Computed values

Crystal, Case, Functional, Remark, "Vertical ionization energy from occupied level 1 (counted from the HOMO, degenerate levels as one) [eV]", "Vertical ionization energy from occupied level 2 (counted from the HOMO, degenerate levels as one) [eV]", "Vertical ionization energy from occupied level 3 (counted from the HOMO, degenerate levels as one) [eV]", "Vertical ionization energy from occupied level 4 (counted from the HOMO, degenerate levels as one) [eV]", "Vertical ionization energy from occupied level 5 (counted from the HOMO, degenerate levels as one) [eV]", "Vertical ionization energy from occupied level 6 (counted from the HOMO, degenerate levels as one) [eV]"
gaseous LaCp, name: (cyclopentadienyl)lanthanum, G0W0@ωB97X-D3(BJ)//ωB97X-D3(BJ), not checked against measurements; a ground state's spin is unsure; spin-contaminated, 5.0, 8.8, 12.7, 13.0, 13.6, 17.4
gaseous SnMe, name: methyltin, G0W0@ωB97X-D3(BJ)//ωB97X-D3(BJ), not checked against measurements, 6.7, 8.9, 9.2, 13.8, 13.9, 14.4
gaseous 2-C4F6, name: hexafluoro-2-butyne, G0W0@ωB97X-D3(BJ)//ωB97X-D3(BJ), -, 12.8, 15.6, 15.9, 16.2, 16.6, 17.6
gaseous ZrOI, name: iodooxozirconium, G0W0@ωB97X-D3(BJ)//ωB97X-D3(BJ), not checked against measurements, 7.1, 9.5, 9.7, 10.5, 11.5, 11.7
gaseous CrO2(OiPr)2, name: diisopropoxodioxochromium, G0W0@ωB97X-D3(BJ)//ωB97X-D3(BJ), not checked against measurements, 10.4, 11.1, 11.4, 11.5, 12.8, 13.0
gaseous HfCl2(OtBu), name: (tert-butoxo)dichlorohafnium, G0W0@ωB97X-D3(BJ)//ωB97X-D3(BJ), not checked against measurements, 7.2, 11.1, 11.8, 11.9, 12.6, 13.1
gaseous SiF(OEt), name: ethoxofluorosilicon, G0W0@ωB97X-D3(BJ)//ωB97X-D3(BJ), -, 10.1, 11.7, 12.1, 13.8, 14.2, 15.1